{"compound": "YPt4Ge", "system": "(001) film, about 14 Å thick (on the ordered crystal's own axes), with Lu for the outermost Y", "method": "r²SCAN", "work function φ [eV]": 4.06}
{"compound": "FeNiTe", "space_group": "P-3m1", "system": "sheet, 1 layer", "method": "HSE06+D3(BJ)", "remark": "doubtful", "work function φ [eV]": 4.54}